Simulation summary

At the r²SCAN level, ZnSmPO in R$\bar{3}$m, #166 shows an effective LO phonon energy ħω_LO of 48 meV. At the r²SCAN level, ZnNaP in P4/nmm, #129 shows an average on-site IFC (Na) of 34 N/m, an average on-site IFC (Zn) of 81 N/m and an average on-site IFC (P) of 113 N/m. According to r²SCAN, wurtzite-stannite MnCu$_2$SiS$_4$ has a max. phonon frequency of 536 cm-1, an ω$_{LO}$,max at Γ of 533 cm-1, an arithmetic mean of the phonon frequencies of 235 cm-1, a T$_D$ derived from the average phonon frequency of 451 K, a maximum phonon gap of 103 cm-1 and a phonon zero-point energy E$_{ZP}$ of 43.8 meV/atom. According to r²SCAN, CuScOS in R-3m (at 300 K) has a cutoff frequency for 50% of the phonon heat transport of 65 cm-1 and a cutoff frequency for 90% of the phonon heat transport of 273 cm-1.